First-principles data

Compound & Space group & System & Theory & V/N [Å³ per atom] \\
\hline
rhombohedral AgCuF6 & R-3, No. 148 & (11-20) in-plane biaxial strain of +1.2% & HSE06 hybrid DFT & 13 \\